With GGA-PBEsol, we obtain for Fe2RuPd (Pmmm) a density of electronic states g(E) within roughly 0.2 eV on either side of the Fermi level of 1.038 states/eV per atom, a ⟨vF⟩ of 2.881 10⁵ m/s, an electron spin polarization in an energy window around EF of 7.20 % and a maximum site-projected spin moment of 2.172 μ_B.
With PW91, we obtain for CrMnSeTe (P3m1) (remark: doubtful: the run may have ended in a false, metastable or unconverged electronic or spin state) a density of electronic states g(E) within roughly 0.2 eV on either side of the Fermi level of 1.112 states/eV per atom and a ⟨vF⟩ of 1.952 10⁵ m/s.